First-principles data

O vacancy in the near-interface region of crystalline monoclinic HfO2(001) on amorphous SiO2, 6.2 Å from interface 2 in a-SiO2, coordinated by 2 Si by HISS (remark: one site in one model; a metastable level in HSE06; includes a wider rearrangement of the stack; the same calculation in HSE06 missed its lab check) -> height of the +1/0 charge-state transition level above the valence band maximum of monoclinic HfO2 2.82 eV